Compound, Symmetry, System, Functional, Remark, Result
Mg2Ti3O8, P63mc, -0.75% uniaxial strain along [0001], rigid-ion Morse (force field), -, strain energy 0.290 meV per atom; uniaxial stress (tension positive) -1.109 GPa
Sr2RuSnO6, C2/m, -1% uniaxial strain along [100], SevenNet-l3i5 (machine-learned potential), -, strain energy 0.627 meV per atom; uniaxial stress (tension positive) -1.504 GPa
magnesium metasilicate, "Cm, No. 8", -1.5% isotropic strain within the (100) plane, PBEsol, -, strain energy 1.719 meV per atom; mean in-plane stress σ∥ (positive = tensile) -2.186 GPa
Ga2InAl2N5, "R3m, No. 160", +1% isotropic strain within the (0001) plane, PBE, -, strain energy 3.189 meV per atom; mean in-plane stress σ∥ (positive = tensile) 5.046 GPa
CdZn6Se3Te4, "R3m, No. 160", "(0001) biaxial strain, ε∥ = +3%, ε⊥ = 0", r²SCAN, -, strain energy 16.78 meV per atom; mean in-plane stress σ∥ (positive = tensile) 3.216 GPa
Ba2SrSi6, P-3m1, -1.5% biaxial strain in the (10-10) plane, PET-OMAD-S (machine-learned potential), -, strain energy 2.519 meV per atom; mean in-plane stress σ∥ (positive = tensile) -1.141 GPa
PbMg2SeTe2, "Imm2, No. 44", "+2% [010] uniaxial strain, lateral dimensions fixed", PBEsol, -, strain energy 2.095 meV per atom; uniaxial stress (tension positive) 0.967 GPa
MoSeS, P-3m1, -1% uniaxial strain along [11-20], rev-vdW-DF2, -, strain energy 1.232 meV per atom; uniaxial stress (tension positive) -1.948 GPa
ordered MgS0.5Se0.5, "P-4m2, No. 115", under uniaxial strain of +0.8% in the [001] direction, SevenNet-l3i5 (machine-learned potential), -, strain energy 0.144 meV per atom; uniaxial stress (tension positive) 0.234 GPa
ZrNi4As2, P42/mnm, "+2% biaxial strain in the (001) plane, other dimensions held", PET-MAD-S 1.6 (machine-learned potential), -, strain energy 10.74 meV per atom; mean in-plane stress σ∥ (positive = tensile) 6.294 GPa
Ga3NPAs, P3m1, "+3.6% biaxial strain in the (11-20) plane, other dimensions held", PET-OMAD-S (machine-learned potential), -, strain energy 27.14 meV per atom; mean in-plane stress σ∥ (positive = tensile) 6.081 GPa
Ti5Nb, "Pmm2, No. 25", "(001) biaxial strain, ε∥ = -3%, ε⊥ = 0", PET-OMAD-S (machine-learned potential), -, strain energy 26.99 meV per atom; mean in-plane stress σ∥ (positive = tensile) -9.248 GPa
Ga3Al3As2Sb4, Cm, -0.8% biaxial strain in the (100) plane, PET-OMat-S (machine-learned potential), -, strain energy 1.161 meV per atom; mean in-plane stress σ∥ (positive = tensile) -0.860 GPa
WMoS3Se, "P3m1, No. 156", +3% isotropic strain within the (0001) plane, GFN1-xTB (tight binding), -, strain energy 19.16 meV per atom; mean in-plane stress σ∥ (positive = tensile) 5.527 GPa
Cs2ZrF4Br2, P4/mmm, +1% uniaxial strain along [001], LDA, doubtful: it includes the strain energy of another functional's geometry, strain energy 2.579 meV per atom
sodium lutetium sulfide, "R-3m, No. 166", "+4.5% [1-100] uniaxial strain, lateral dimensions fixed", r²SCAN, -, strain energy 15.05 meV per atom; uniaxial stress (tension positive) 4.945 GPa
PbSnTe2, "P4/mmm, No. 123", under uniaxial strain of +2.4% in the [001] direction, WC, -, strain energy 6.582 meV per atom; uniaxial stress (tension positive) 2.717 GPa
titania-II, "Pbcn, No. 60", under uniaxial strain of +2% in the [010] direction, Buckingham (force field), -, strain energy 2.719 meV per atom; uniaxial stress (tension positive) 4.346 GPa
ZrTi3Mo4Si8, C2, -2.25% uniaxial strain along [100], MACE-MPA-0 (machine-learned potential), doubtful: it relaxed to a cell whose proportions differ from the given one's by over 8%, strain energy 1.674 meV per atom; uniaxial stress (tension positive) -1.463 GPa
B2 ruthenium monosilicide, -, +2.4% shear deformation between [001] and [110], PBE, -, strain energy 1.240 meV per atom; shearing stress (τ) 1.483 GPa
HfZrTi2O8, "C222, No. 21", +3% isotropic strain within the (001) plane, PET-MAD-S 1.6 (machine-learned potential), -, strain energy 13.23 meV per atom; mean in-plane stress σ∥ (positive = tensile) 5.542 GPa
MoPt2Si3, "Pmc2_1, No. 26", under uniaxial strain of -1.5% in the [001] direction, PET-OMat-S (machine-learned potential), -, strain energy 2.387 meV per atom; uniaxial stress (tension positive) -3.510 GPa
Tl, P63/mmc, +1% biaxial strain in the (0001) plane, PET-OMAD-S (machine-learned potential), -, strain energy 0.758 meV per atom; mean in-plane stress σ∥ (positive = tensile) 0.415 GPa
W2MoO9, "Cmmm, No. 65", +2% isotropic strain within the (001) plane, PBE, doubtful, strain energy 15.40 meV per atom